Q: What does HSE give for an O vacancy near the interface of amorphous Al2O3 on amorphous In3GaZn2O8 (5.4 Å into the amorphous In3GaZn2O8 from interface 1, at a site bonded to 3 In + 1 Zn) (remark: one site in one model; shallow levels aren't counted; a nearby site is lower; a lower state of another sort isn't counted; a lower structure may be missing)?
A: The stable charge across the gap of amorphous In3GaZn2O8 is 2 e.